First-principles data

formula  functional  remark  harmonic heat capacity at 100 K [J/g·K]  harmonic heat capacity at 150 K [J/g·K]  harmonic heat capacity at 200 K [J/g·K]  harmonic heat capacity at 250 K [J/g·K]  harmonic heat capacity at 300 K [J/g·K]  harmonic heat capacity at 400 K [J/g·K]
an amorphous solid of 57.5% SiO2, 18.3% CaO, 9.9% MgO, 11.0% Na2O, 3.3% Li2O by moles  r2SCAN+rVV10  a learned potential made the glass  0.325  0.491  0.620  0.722  0.803  0.919